Computed values

ScBiSSeTe, neutral Se vacancy (next to 2 Bi and 1 Sc) in a sheet, 20-atom cell by HSE06 (remark: doubtful) => ionization energy 5.19 eV
AlN2Sc (space group I4_1/amd), (001)-oriented surface, thickness t = 4.2 Å by PBEsol => ionization energy 3.68 eV
YSc2In2N5 (space group Immm), (010) surface, 7.0 Å film by PBE => ionization energy 3.97 eV
AsIn3PSb (space group Cm), (010)-oriented surface, thickness t = 8.7 Å by PW91 => ionization energy 4.85 eV
Ga2InP3 (space group Imm2), (010)-oriented surface, thickness t = 17.7 Å by WC => ionization energy 5.26 eV
MgO4Zn3 (space group Amm2), (010)-oriented surface, thickness t = 11.9 Å by PBEsol => ionization energy 5.93 eV
orthorhombic tridymite (SiO2) (space group C2221), (110) surface, 13.2 Å film by PBE+D3(BJ) => ionization energy 6.56 eV; vs lab value: SiO2 (amorphous): ionisation energy 9.4 eV
Ge2Sb2Te5 (space group Cm), (010) surface, 12.0 Å film by r2SCAN => ionization energy 4.61 eV
Pb4S3Se (space group R-3m), (11-20)-oriented surface, thickness t = 8.4 Å by HSE03 => ionization energy 4.92 eV
AlAsPSc (space group Pmn2_1), (100)-oriented surface, thickness t = 8.2 Å by HSEsol (remark: doubtful: the cells may differ in a second way, such as a distortion that only some of them made, so their differences needn't come from the stated change) => ionization energy 4.96 eV
AlC2V (space group R3m), (11-20)-oriented surface, thickness t = 8.1 Å by PBEsol => ionization energy 4.55 eV
InSe, free-standing 2D crystal by PBEsol => ionization energy 6.01 eV
2H-LiNbS2, (11-20)-oriented surface, thickness t = 6.7 Å by PBE => ionization energy 3.97 eV
S2W, free-standing 2D crystal by HSE06 => ionization energy 6.15 eV
BInN4Sc2 (space group Cm), (010)-oriented surface, thickness t = 8.6 Å by PBEsol (remark: doubtful: the cells may differ in a second way, such as a distortion that only some of them made, so their differences needn't come from the stated change) => ionization energy 4.04 eV
OSn (space group Pmn2_1), free-standing 2D crystal, 2-layer slab by rev-vdW-DF2 => ionization energy 5.38 eV; vs lab value: OSn (P4/nmm): ionisation energy 4.65 eV (film, p-type, measured in air, photoelectron spectroscopy in air)